Compound & Symmetry & System & Method & Remark & Average DOS within approximately ±0.2 eV of the Fermi level [states/eV per atom] \\
\hline
Ir7Cd & Fm-3m & - & DFT-PBEsol & doubtful & 0.794 \\
SrPtAu4 & P-6m2 & - & TM & - & 0.264 \\
Ca2AuCu4As3 & P-4m2 & +2.4% biaxial strain in the (001) plane & DFT-HSE06 & - & 0.181 \\
MgY2Ni4Sn3 & P-4m2 & on the lattice of MgY2Ni4Ge3 & DFT-PBEsol & - & 0.593 \\